Computed values

crystal & symmetry & case & theory & remark & net magnetic moment [μB/atom] \\
\hline
T′-Nd2CuO4 & I4/mmm & - & PBEsol+U+D4 & - & 0.83 \\
Ru3Gd & Pm-3m & - & LDA & - & 1.59 \\
CrK3F7 & P4/mbm & opposite spins on successive (100) layers & vdW-DF2 & - & 0.00 \\
manganese monotelluride (MnTe) & Fm-3m & biaxial ε∥ = +1%, (111) plane & HSE06 & not the ground state; doubtful: the k-mesh, or the interpolation on it, may be too coarse & 2.48 \\
FeCuBaYO5 & P4mm & ε_[001] = -1.5%, uniaxial & LDA & - & 0.43 \\
γ′-Fe4C & - & - & LAK & - & 2.16 \\
VNbTi2O8 & Pmmm & - & PBE & - & 0.14 \\
InFeO3 & R32 & - & PBEsol & not the ground state & 1.00 \\
MnTe2 & Pa-3 & - & revPBE & - & 1.08 \\
Eu2FeO3 & C2/c & - & PBE+U & - & 3.00 \\
Ni3Nb & I4/mmm & with the lattice vectors of VNi3 & PBE & - & 0.00 \\
nickel orthogermanate (Ni2GeO4) & Fd-3m & biaxial ε∥ = +1.5%, (001) plane & LDA & - & 0.57 \\
V2TiNa6F18 & P-3m1 & - & r2SCAN & - & 0.07 \\
BiNiRbF6 & Imma & - & PBE+U & - & 0.00 \\
Cr2YRbO6 & P4/mmm & ε_[100] = -3.6%, uniaxial & RPBE & - & 0.40 \\
VNiSbO6 & Cc & - & PBE & not the ground state & 0.22 \\
CrInBr3 & P2_1/c & - & LDA & - & 0.80 \\
corundum-type V2O3 & R-3c & -1% uniaxial strain along [1-100] & PBE & - & 0.00 \\
NbTiO4 & I-4m2 & - & r2SCAN & - & 0.13 \\
Pt5Co4Pd & P4/m & on the lattice of Fe5Co4Pd & PBEsol & - & 0.53 \\
Ge2Ni2O5 & P-3m1 & - & LDA & - & 0.24 \\
CrSO3F & Pnma & - & PBE+U & - & 0.00 \\
Ag3Co & P-6m2 & (0001) biaxial strain, ε∥ = +2%, ε⊥ = 0 & RPBE & - & 0.47 \\
Fe2Co & Fmmm & +1.5% biaxial strain in the (010) plane, other dimensions held & LDA & - & 2.32 \\